Computed values

compound	system	functional	remark	dTS(Mo–N) of the bond cleaved in the reaction [Å]	lower bound on the saddle-point imaginary frequency [cm^-1]
bare W(110)	reaction Mo(NMe2)4 → Mo(NMe2)3* + NMe2* (Mo(NMe2)4 = tetrakis(dimethylamido)molybdenum), 1.13 nm² cell	r2SCAN+rVV10	other bonds change too	2.82	53